First-principles data

Q: What does BEEF-vdW on rev-vdW-DF2 geometries give for an ordered monolayer of the phosphonic acid C12H27O3P (R-PO(OH)2 → RPO3* + H2, R = dodecyl) on bare (111)-oriented aluminum surface (2-molecule cell, 4.15 molecules/nm²) (remark: not checked against measurements)?
A: The bare-substrate work function is 4.27 eV.